Within r2SCAN, the Al_{Sc}-F_{O} associate in cubic Sc2O3 (charge state +1, at the Sc site with 6 O neighbors at 2.12 Å) is found to have a q_Bader(O) averaged over 2 atoms 2.0 Å from the defect center of -1.47 e, a q_Bader(O) averaged over 2 atoms 2.3 Å from the defect center of -1.47 e, a q_Bader(Sc) averaged over 2 atoms 2.6 Å from the defect center of 2.08 e, a Q_O (Bader, single atom at r = 3.0 Å from the defect centre) of -1.48 e, a Q_Sc (Bader, single atom at r = 3.0 Å from the defect centre) of 2.07 e and a Q_O (Bader, single atom at r = 3.2 Å from the defect centre) of -1.38 e.
An O atom (bonded to 3 In and 1 Zn; 3.36 Å from the defect) at an O vacancy holding one H (charge -1; as H on metal; the missing O was bonded to 4 In; nearest metals In at 1.7 Å, In at 1.8 Å, In at 2.2 Å, In at 2.4 Å and Zn at 3.2 Å) in amorphous In-Ga-Zn oxide (In:Ga:Zn = 5:1:3) was studied in r2SCAN (remark: such values missed their lab check; a learned potential made the glass; it may ionize in a larger cell; metals trap two of the electrons, and in HSE06 such forms are almost never as stable as charge +1), where its C_Q (e²qQ/h) of ¹⁷O equals 1.32 MHz and its EFG tensor asymmetry equals 0.57.
Within r2SCAN, the Be_{Ga}-S_{O} associate in beta-Ga2O3 (charge +1, Ga position with CN 4 and d(Ga–O) = 1.84–1.87 Å, plus O position with CN 3 and d(O–Ga) = 1.84–1.94 Å) is found to have a Q_O (Bader, single atom at r = 3.1 Å from the defect centre) of -1.29 e, a Q_Ga (Bader, single atom at r = 3.1 Å from the defect centre) of 1.92 e, a Q_Ga (Bader, single atom at r = 3.2 Å from the defect centre) of 1.93 e, a Q_O (Bader, single atom at r = 3.3 Å from the defect centre) of -1.30 e, a q_Bader(O) averaged over 3 atoms 3.9 Å from the defect center of -1.30 e and a Q_Ga (Bader, single atom at r = 3.9 Å from the defect centre) of 1.91 e.
A Ga atom (bonded to 4 O at 1.82 to 1.90 Å) in amorphous mixed oxide of indium, gallium and zinc in the atomic proportions 1:3:6 (defect-free, melt-quenched sample 6) was studied in r2SCAN (remark: such values missed their lab check; a learned potential made the glass; the sign means little, as η is near 1), where its C_Q(⁷¹Ga) equals -10.8 MHz and its EFG tensor asymmetry equals 0.92.
The La_{Zr}-Ti_{Hf} associate in hafnium zirconium oxide HfZrO4 in No. 7 (atomically ordered alloy, global-minimum geometry for each charge state q) was studied in r2SCAN (remark: the pair may not be bound; not checked against measurements), where its relaxation volume in charge state -3 with the Fermi level at the valence band maximum equals 17.0 Å³ and its Ω_rel for q = -3 with EF at the conduction-band minimum equals 10.7 Å³.
Within rev-vdW-DF2, SiH3CH3* → SiH2CH3* + H* over Si-terminated Mo3Si(110) in the presence of 3.0 CO per nm² (cell cross-section 1.35 nm^2) (remark: this method missed its lab check on clean surfaces' barriers) is found to have a forward activation barrier from the adsorbed reactant of 0.17 eV, a reverse activation energy relative to the separately adsorbed products of 0.26 eV, a transition-state energy referenced to the vapor-phase reactant of -1.23 eV and an ETS(covered) − ETS(clean), both relative to the gas phase of -0.11 eV.
Within r2SCAN+rVV10, the reaction SiH3(NiPr2) → SiH3* + NiPr2* (dissociative adsorption) on bare InP(110) surface (periodic surface cell, 1.47 nm²) is found to have a q_Bader of the reacting In atom at the TS of 1.06 e, a q_Bader of the reacting P atom at the TS of -1.03 e, a q_Bader of the reacting Si atom at the TS of 2.67 e and a q_Bader of the reacting N atom at the TS of -1.28 e.
Within LAK on r2SCAN geometries, an O atom (bonded to 1 Ga and 3 Zn; to 1 Ga and 2 Zn without the defect; 3.48 Å from the defect) at an O vacancy holding one H (charge -1; as H on metal; the missing O was bonded to 3 Ga; nearest metals Ga at 1.5 Å, Ga at 1.9 Å, Ga at 2.0 Å, Zn at 2.5 Å and Zn at 3.4 Å) in amorphous Ga-Zn oxide (Ga:Zn = 1:2) (remark: such values missed their lab check; a learned potential made the glass; it may ionize in a larger cell; metals trap two of the electrons, and in HSE06 such forms are almost never as stable as charge +1) is found to have a C_Q (e²qQ/h) of ¹⁷O of 2.35 MHz.
Pt_{Ti} in rutile (TiO2) (q = +2, S = 1, approximate C1 symmetry) was studied in HSE06, where its net unpaired spin on all oxygen atoms combined equals 1.64 electrons, its net unpaired spin on all platinum atoms combined equals 0.45 electrons and its net unpaired spin on all titanium atoms combined equals -0.09 electrons.
Within r2SCAN on r2SCAN+rVV10 geometries, a C atom (bonded to 2 O and C) of intact adsorbed acetic acid on bare zinc-blende ZnS(110) (adsorbed at a surface density of 0.82 × 10¹⁴ per cm²) (remark: less sure, as electrons probably drifted into a level that the hole pulls down) is found to have a Bader atomic charge q(C) in the core-hole final state, hole charge counted of 0.41 e and a number of electrons gained by the adsorbate on core-hole formation from Bader analysis, which overestimates the charge transfer of 0.46.
Within r2SCAN+rVV10, polar orthorhombic (Pca21) ZrO2 with La on 6.25% of the cation sites and F on 3.12% of the anion sites (stress-free, one quasi-random Zr30La2O62F2 cell, uniform polarization reversal with oxygen crossing the cation planes, through Pbcm) (remark: this method missed its lab check; real films switch at far lower fields) is found to have an intrinsic Ec from the steepest slope of the path (forward) of 14.1 MV/cm and an ideal coercive field from the steepest point of the switching energy profile, backward of 13.4 MV/cm.
a Ga vacancy near the Al2SiO5/GaN(0001) interface (GaN (000-1) N-face against Al2SiO5, interface 2, 4.1 Å into GaN, site bonded to 4 N) was studied in HISS (remark: one site in one model; the same calculation in HSE06 missed its lab check), where its thermodynamic charge-state transition energy (0/-1) from the valence band top of GaN equals 1.96 eV and its thermodynamic charge-state transition energy (-1/-2) from the valence band top of GaN equals 2.36 eV.
Within r2SCAN, an O atom (bonded to 2 In and 2 Zn; 3.24 Å from the defect) at interstitial H (charge -1; as H on metal; nearest metals Zn at 1.6 Å, Zn at 2.2 Å, Zn at 2.7 Å, In at 2.8 Å and Zn at 3.0 Å) in amorphous In-Zn oxide (In:Zn = 2:1) (remark: such values missed their lab check; a learned potential made the glass; usually not the lowest form at this charge; includes a lasting rearrangement of the glass) is found to have a C_Q (e²qQ/h) of ¹⁷O of -2.96 MHz and an EFG tensor asymmetry of 0.66.
The reaction Ga-O + CH3OH → Ga-OCH3 + H-O of one molecule with one Ga-O bond in amorphous InGaZnO4 (at one 1.84 Å bond picked for a low product, with the attacked Ga bonded to 4 O, and the leaving O to 2 Ga and 1 Zn at angles of 111° and 123° to the bond, in the product) was studied in r2SCAN+rVV10 (remark: a learned potential made the glass; other bonds change too), where its q_Bader(attacked Ga) equals 1.90 e, its QTAIM charge of the leaving O atom equals -1.32 e, its net atomic charge of the molecule's O from Bader analysis equals -1.20 e and its Bader charge on the transferred H atom equals 0.65 e.
Interstitial Ni at the P core of the 90° Shockley partial in GaP in F-43m (Burgers vector 1/6⟨112⟩, line along ⟨110⟩, glide plane (111), core structure: glide set, with the double-period reconstruction, one defect per 15.4 Å of line) was studied in r2SCAN (remark: not checked against measurements), where its charge transition level ε(+1/0) in the bulk, relative to the VBM equals 0.22 eV.
An O atom (bonded to 3 In and 1 Ga; 2.70 Å from the defect) at an O vacancy (charge +2; the missing O was bonded to 1 In and 2 Ga; nearest metals Ga at 1.7 Å, Ga at 2.2 Å, In at 2.3 Å, Zn at 3.1 Å and In at 3.3 Å) in amorphous mixed oxide of indium, gallium and zinc in the atomic proportions 2:1:1 was studied in LAK on r2SCAN geometries (remark: such values missed their lab check; a learned potential made the glass; includes a lasting rearrangement of the glass), where its C_Q (e²qQ/h) of ¹⁷O equals 3.78 MHz.